{"formula": "rhombohedral lutetium scandate (LuScO₃)", "sg": "R3c, No. 161", "xc": "r²SCAN", "⟨ε_∞⟩": 4.203, "zero-frequency electronic refractive index (directional average)": 2.050, "birefringence Δn (n_e − n_o)": -0.064}
{"formula": "rhombohedral Ba₂PBr", "sg": "R3̄m, No. 166", "xc": "EV93", "⟨ε_∞⟩": 4.916, "zero-frequency electronic refractive index (directional average)": 2.217}
{"formula": "triclinic C₆H₇IO₃", "sg": "P1, No. 1", "xc": "r²SCAN", "⟨ε_∞⟩": 2.610, "zero-frequency electronic refractive index (directional average)": 1.615}
{"formula": "rhombohedral B₆Bi", "sg": "R3̄m, No. 166", "xc": "GGA-PBEsol", "remark": "doubtful", "⟨ε_∞⟩": 9.947, "zero-frequency electronic refractive index (directional average)": 3.154}
{"formula": "tetragonal B₄P₃As", "sg": "I4̄2m, No. 121", "case": "-3% [001] uniaxial strain, lateral dimensions fixed", "xc": "EV93", "remark": "doubtful", "⟨ε_∞⟩": 9.287, "zero-frequency electronic refractive index (directional average)": 3.047}
{"formula": "tetragonal indium gallium aluminum nitride In₂GaAl₂N₅", "sg": "I4̄m2, No. 119", "xc": "GGA-PBEsol", "remark": "doubtful", "⟨ε_∞⟩": 6.713, "zero-frequency electronic refractive index (directional average)": 2.591}
{"formula": "orthorhombic potassium aluminate", "case": "(001)-plane biaxial strain: +0.8%", "xc": "GGA-PBEsol", "⟨ε_∞⟩": 2.760, "zero-frequency electronic refractive index (directional average)": 1.661, "observed": "unstrained KAlO2 (Pbca): refractive index 1.603 (at 589 nm)"}
{"formula": "orthorhombic indium gallium aluminum nitride InGa₃Al₂N₆", "sg": "C222, No. 21", "xc": "r²SCAN+D3(BJ)-ATM", "⟨ε_∞⟩": 5.298, "zero-frequency electronic refractive index (directional average)": 2.302}
{"formula": "orthorhombic gallium aluminum arsenide GaAl₅As₆", "sg": "Pmm2, No. 25", "case": "(001) plane strained biaxially by +2.4%, remaining dimensions unchanged", "xc": "GGA-PBEsol", "remark": "doubtful", "⟨ε_∞⟩": 10.72, "zero-frequency electronic refractive index (directional average)": 3.275}
{"formula": "Cs3SO4F", "sg": "P-43m", "xc": "GGA-PBEsol", "⟨ε_∞⟩": 2.471, "zero-frequency electronic refractive index (directional average)": 1.572, "birefringence Δn (n_e − n_o)": 0.000}
{"formula": "C10F4N4S4", "sg": "P21/c", "xc": "r²SCAN", "⟨ε_∞⟩": 3.479, "zero-frequency electronic refractive index (directional average)": 1.865}
{"formula": "trigonal Cd₃PbSeTe₃", "sg": "P3m1, No. 156", "xc": "GGA-PBEsol", "remark": "doubtful", "⟨ε_∞⟩": 9.113, "zero-frequency electronic refractive index (directional average)": 3.019}
{"formula": "tetragonal mercury magnesium sulfide Hg₂Mg₅S₇", "sg": "I4̄m2, No. 119", "xc": "GGA-PBEsol", "remark": "doubtful", "⟨ε_∞⟩": 5.490, "zero-frequency electronic refractive index (directional average)": 2.343}
{"formula": "trigonal cadmium zinc telluride CdZn₂Te₃", "sg": "P3m1, No. 156", "xc": "GGA-PBEsol", "remark": "doubtful", "⟨ε_∞⟩": 9.582, "zero-frequency electronic refractive index (directional average)": 3.095}
{"formula": "triclinic C₄₆H₄₄N₆Se₂", "sg": "P1̄, No. 2", "xc": "r²SCAN+D3(BJ)", "remark": "doubtful", "⟨ε_∞⟩": 4.975, "zero-frequency electronic refractive index (directional average)": 2.230}
{"formula": "alpha-YDS", "sg": "P1̄, No. 2", "xc": "r²SCAN+D3(BJ)-ATM", "⟨ε_∞⟩": 3.286, "zero-frequency electronic refractive index (directional average)": 1.813, "observed": "Y2Si2O7 (phase not stated): refractive index 1.731 (at 589 nm, least principal value)"}
{"formula": "rhombohedral Tl₃AsS₃", "sg": "R3m, No. 160", "case": "(0001)-plane biaxial strain: +1.6%", "xc": "GGA-PBEsol", "remark": "doubtful", "⟨ε_∞⟩": 11.03, "zero-frequency electronic refractive index (directional average)": 3.321}
{"formula": "wurtzite zinc(II) oxide", "sg": "P6₃mc, No. 186", "xc": "GGA-PBEsol", "remark": "doubtful", "⟨ε_∞⟩": 5.714, "zero-frequency electronic refractive index (directional average)": 2.390, "observed": "electronic permittivity 3.7 (optical frequencies), refractive index 2.01 (average index)"}
{"formula": "triclinic Al₄Si₂SeS", "sg": "P1, No. 1", "xc": "HLE16", "remark": "doubtful", "⟨ε_∞⟩": 7.925, "zero-frequency electronic refractive index (directional average)": 2.815}
{"formula": "monoclinic indium tin bromide In₂SnBr₄", "sg": "C2/m, No. 12", "xc": "GGA-PBEsol", "remark": "doubtful", "⟨ε_∞⟩": 5.505, "zero-frequency electronic refractive index (directional average)": 2.346}
{"formula": "orthorhombic RbTlLi₂Cd₂Te₄", "sg": "C222, No. 21", "xc": "r²SCAN", "⟨ε_∞⟩": 6.827, "zero-frequency electronic refractive index (directional average)": 2.613}
{"formula": "orthorhombic Hf₂N₂Se", "sg": "Immm, No. 71", "xc": "GGA-PBEsol", "⟨ε_∞⟩": 8.551, "zero-frequency electronic refractive index (directional average)": 2.924}
{"formula": "rhombohedral sodium scandium bismuth oxide NaScBi₂O₆", "sg": "R3, No. 146", "xc": "GGA-PBEsol", "remark": "doubtful", "⟨ε_∞⟩": 6.983, "zero-frequency electronic refractive index (directional average)": 2.643}
{"formula": "NaBaCdSb", "sg": "F-43m", "xc": "GGA-PBEsol", "remark": "doubtful", "⟨ε_∞⟩": 29.82, "zero-frequency electronic refractive index (directional average)": 5.460}
{"formula": "rhombohedral potassium gold arsenide K₅AuAs₂", "sg": "R3̄m, No. 166", "xc": "GGA-PBEsol", "remark": "doubtful", "⟨ε_∞⟩": 6.642, "zero-frequency electronic refractive index (directional average)": 2.577}
{"formula": "monoclinic cesium potassium indium chloride Cs₂KInCl₄", "sg": "Cm, No. 8", "xc": "EV93", "⟨ε_∞⟩": 2.693, "zero-frequency electronic refractive index (directional average)": 1.641}
{"formula": "monoclinic C₄H₃OsO₄P", "sg": "Cc, No. 9", "xc": "AK13", "⟨ε_∞⟩": 2.637, "zero-frequency electronic refractive index (directional average)": 1.624}
{"formula": "cubic cesium titanium(IV) iodide (Cs₂TiI₆)", "sg": "Fm3̄m, No. 225", "xc": "GGA-PBEsol", "remark": "doubtful", "⟨ε_∞⟩": 6.155, "zero-frequency electronic refractive index (directional average)": 2.481}
{"formula": "triclinic SrAsP₂", "sg": "P1̄, No. 2", "xc": "GGA-PBEsol", "remark": "doubtful", "⟨ε_∞⟩": 12.80, "zero-frequency electronic refractive index (directional average)": 3.577}
{"formula": "alpha-magnesium diphosphate", "xc": "r²SCAN", "⟨ε_∞⟩": 2.593, "zero-frequency electronic refractive index (directional average)": 1.610, "observed": "refractive index 1.602"}
{"formula": "orthorhombic SnGeO₃", "sg": "Cmcm, No. 63", "xc": "GGA-PBEsol", "remark": "doubtful", "⟨ε_∞⟩": 8.395, "zero-frequency electronic refractive index (directional average)": 2.897}
{"formula": "Li2RaPbSe4", "sg": "I-42m", "xc": "GGA-PBEsol", "remark": "doubtful", "⟨ε_∞⟩": 7.369, "zero-frequency electronic refractive index (directional average)": 2.715}